Simulation summary

Calculations on gaseous Hf(NHtBu)(OMe)3 (name: (tert-butylamido)trimethoxohafnium) with ωB97M-V//ωB97X-D3(BJ) yield a weight of N-centered 2p orbitals in the vertical-ionization hole orbital of 73 %, a weight of C-centered 2p orbitals in the vertical-ionization hole orbital of 9 %, a weight of Hf-centered 5d orbitals in the vertical-ionization hole orbital of 6 %, a weight of O-centered 2p orbitals in the vertical-ionization hole orbital of 6 % and a root-mean-square (RMS) radius of the orbital from which the electron is removed in vertical ionization of 1.6 Å.